Compound	Space group	System	Functional	Theoretical band gap [eV]
SnZnSe2	P63mc, #186	2D form, 3 layers	HSE06+D3(BJ)	0.35
AuAg6Zn2	C2/m	(001) surface, 9.5 Å film	HISS	0.00